1. Mg4PdZn2 (R-3m), on the lattice of Mg4PdAu2: HSE06 density of states within about 0.2 eV of the Fermi level 0.279 states/eV per atom
2. TiZrVTe6 (Cm), +1.6% biaxial strain in the (001) plane, other dimensions held: MS-PBEl density of states within about 0.2 eV of the Fermi level 0.294 states/eV per atom, spin polarisation near the Fermi level 26.70 %, largest spin moment on one atom 1.761 μB
3. intermetallic TiHg (#129): r²SCAN+SOC density of states within about 0.2 eV of the Fermi level 0.710 states/eV per atom, largest spin moment on one atom 0.429 μB, largest orbital moment on one atom, in size 0.007 μB
4. intermetallic BaIr2Ga5 (#71): HSE06 density of states within about 0.2 eV of the Fermi level 0.356 states/eV per atom
5. HfTaSTe3 (#156): LDA density of states within about 0.2 eV of the Fermi level 0.645 states/eV per atom
6. intermetallic Rh4CuAl3 (#47), P = 1.5 GPa: SG4 density of states within about 0.2 eV of the Fermi level 0.422 states/eV per atom
7. manganese gallium silicide Mn3Ga2Si (#65), keeping the Mn3Al2Si lattice: PBEsol density of states within about 0.2 eV of the Fermi level 0.587 states/eV per atom, spin polarisation near the Fermi level -40.48 %, shear modulus (Hill average) 65.30 GPa, Young's modulus (Hill average) 173.5 GPa, largest spin moment on one atom 2.088 μB, Poisson's ratio (Hill average) 0.329
8. Sr3PtAl2InGe2 (#38), keeping the Sr3PtAl2InSn2 lattice: rMS-RPBEl density of states within about 0.2 eV of the Fermi level 0.425 states/eV per atom